First-principles data

Compound	Symmetry	Functional	Result
ScPtCu₂	I4/mmm, No. 139	r2SCAN	unscreened plasma energy of free electrons 5.25 eV; least unscreened plasma energy over polarisations 4.76 eV; lowest plasmon 13.62 eV; sunlight absorbed by an opaque piece 49 %; daylight through a 10 nm film 23 %; width of hyperbolic range 0.00 eV
Sr₄YS₅	I4/m, No. 87	r2SCAN+rVV10	unscreened plasma energy of free electrons 2.83 eV; least unscreened plasma energy over polarisations 2.69 eV; lowest plasmon 1.44 eV; width of clear window above plasmon 2.31 eV; sunlight absorbed by an opaque piece 71 %; daylight through a 10 nm film 96 %
YRh₆Ge₄	P6̄m2, No. 187	r2SCAN	unscreened plasma energy of free electrons 3.14 eV; least unscreened plasma energy over polarisations 2.96 eV; lowest plasmon 19.00 eV; sunlight absorbed by an opaque piece 45 %; daylight through a 10 nm film 23 %; width of hyperbolic range 0.00 eV
Ra₂Au	Pnnm, No. 58	r2SCAN	unscreened plasma energy of free electrons 2.53 eV; least unscreened plasma energy over polarisations 2.03 eV; lowest plasmon 3.69 eV; width of clear window above plasmon 0.00 eV; plasmonic quality −ε1/ε2 at 633 nm 0.60; sunlight absorbed by an opaque piece 40 %
BaMg₃Pb₂	C2/m, No. 12	r2SCAN	unscreened plasma energy of free electrons 2.06 eV; least unscreened plasma energy over polarisations 1.59 eV; lowest plasmon 10.29 eV; sunlight absorbed by an opaque piece 45 %; daylight through a 10 nm film 19 %; width of hyperbolic range 0.00 eV
ErOs2Si2	I4/mmm	r2SCAN	unscreened plasma energy of free electrons 4.80 eV; least unscreened plasma energy over polarisations 4.45 eV; lowest plasmon 21.25 eV; plasmonic quality −ε1/ε2 at 633 nm 0.04; sunlight absorbed by an opaque piece 47 %; daylight through a 10 nm film 46 %
Y₈Si₃PTe₄	R3̄m, No. 166	r2SCAN+rVV10	unscreened plasma energy of free electrons 2.70 eV; least unscreened plasma energy over polarisations 2.42 eV; lowest plasmon 0.69 eV; width of clear window above plasmon 0.00 eV; sunlight absorbed by an opaque piece 63 %; daylight through a 10 nm film 42 %
LaCu₅Si₃	Cmcm, No. 63	r2SCAN	unscreened plasma energy of free electrons 3.75 eV; least unscreened plasma energy over polarisations 2.90 eV; lowest plasmon 15.52 eV; plasmonic quality −ε1/ε2 at 633 nm 0.03; sunlight absorbed by an opaque piece 40 %; daylight through a 10 nm film 24 %
Zr₄C₂SbP	P6̄m2, No. 187	r2SCAN	unscreened plasma energy of free electrons 3.15 eV; least unscreened plasma energy over polarisations 1.36 eV; lowest plasmon 18.63 eV; plasmonic quality −ε1/ε2 at 633 nm 0.14; sunlight absorbed by an opaque piece 44 %; daylight through a 10 nm film 32 %
La₂Pt₄SnSb₃	P4̄m2, No. 115	r2SCAN	unscreened plasma energy of free electrons 4.05 eV; least unscreened plasma energy over polarisations 3.05 eV; lowest plasmon 13.45 eV; sunlight absorbed by an opaque piece 47 %; daylight through a 10 nm film 27 %; width of hyperbolic range 0.00 eV
TiP₂ (titanium diphosphide)	Pnma, No. 62	r2SCAN	unscreened plasma energy of free electrons 2.28 eV; least unscreened plasma energy over polarisations 1.71 eV; sunlight absorbed by an opaque piece 48 %; daylight through a 10 nm film 17 %; mean interband ε2 from 800 to 2500 nm 24
Ti₈RhCu₃	P4/mmm, No. 123	r2SCAN	unscreened plasma energy of free electrons 3.07 eV; least unscreened plasma energy over polarisations 1.73 eV; lowest plasmon 14.62 eV; plasmonic quality −ε1/ε2 at 633 nm 0.08; sunlight absorbed by an opaque piece 40 %; daylight through a 10 nm film 16 %
Ta₃AlB₈	P6/mmm, No. 191	r2SCAN	unscreened plasma energy of free electrons 5.99 eV; least unscreened plasma energy over polarisations 4.99 eV; plasmonic quality −ε1/ε2 at 633 nm 0.26; sunlight absorbed by an opaque piece 36 %; daylight through a 10 nm film 23 %; width of hyperbolic range 0.00 eV
RhIr₄	I4/m, No. 87	r2SCAN	unscreened plasma energy of free electrons 9.38 eV; least unscreened plasma energy over polarisations 9.29 eV; plasmonic quality −ε1/ε2 at 633 nm 0.67; sunlight absorbed by an opaque piece 20 %; daylight through a 10 nm film 9 %; width of hyperbolic range 0.00 eV
Sc₄Ni₂RhCu	R3̄m, No. 166	r2SCAN	unscreened plasma energy of free electrons 5.02 eV; least unscreened plasma energy over polarisations 4.97 eV; lowest plasmon 13.09 eV; plasmonic quality −ε1/ε2 at 633 nm 0.41; sunlight absorbed by an opaque piece 40 %; daylight through a 10 nm film 47 %
Zr₂VAl	P4/mmm, No. 123	r2SCAN	unscreened plasma energy of free electrons 3.22 eV; least unscreened plasma energy over polarisations 2.58 eV; lowest plasmon 16.08 eV; sunlight absorbed by an opaque piece 45 %; daylight through a 10 nm film 17 %; width of hyperbolic range 0.00 eV